We ran rev-vdW-DF2 on Mo(HI)(NH)I2 adsorbed on Mo/N-terminated β-Mo2N(001) (remark: a bond is so stretched that an adsorbate may be little more than its pieces; the program warned about an electronic state; some starts fell apart, so it may be short-lived) and found that its shortest Mo–N bond length between adsorbate and surface is 2.02 Å, its nearest-neighbor distance from adsorbate Mo to surface Mo is 2.62 Å, its shortest I–Mo bond length between adsorbate and surface is 2.88 Å, its shortest N–Mo bond length between adsorbate and surface is 2.13 Å, its largest Mo-I bond length inside the adsorbate is 2.96 Å and its r(I–H) within the adsorbate is 1.68 Å.